Simulation summary

We ran HISS on the (001) surface of SrAuP [P213] (13.1 Å film) and found that its theoretical band gap is 0.7 eV.
When Eu2SO6 [C2/c] is calculated with r2SCAN meta-GGA, the density of states within about 0.4 eV of the Fermi level is 0.345 states/eV per atom, the spin polarisation near the Fermi level is 99.96 % and the largest spin moment on one atom is 6.057 μB.
We ran r2SCAN+SOC on the Sc2SbBi (010) surface [Pbcm] (7.2 Å thick) (remark: doubtful: it includes the strain energy of another functional's geometry) and found that its surface energy is 0.9 J/m2.
When the Cu2InAlSe4 (100) surface [I-42m] (14.2 Å thick) is calculated with vdW-DF2, the ionization energy is 4.9 eV.